First-principles data

[PBEsol ΔSCF on r2SCAN+rVV10 geometries] (101)-oriented α-cristobalite SiO₂ with a single-silanol surface concentration of 4.9 × 10¹⁴ cm⁻², surface O atom (bonded to H and Si, and to Ga of the adsorbate; donating an H bond to O; 0.1 Å below the adsorbate-free surface's top heavy atom) beside the adsorbed product of the step Ga-O-H* + Hf(NMe2)4 → Ga-O-Hf(NMe2)3* + HNMe2 (earlier: GaMe3 binds at O-H and loses Me as CH4, then H2O replaces the grafted group's Me with OH, releasing CH4 (twice)), coverage = 0.61/nm2 (remark: its lab check passed, but had no case like this; the product may have lower forms): O 1s binding energy (referenced to the vacuum level of the adsorbate-free surface, calibrated to one measured line) = 539.47 eV, O 1s core-level shift with respect to the substrate line = 1.53 eV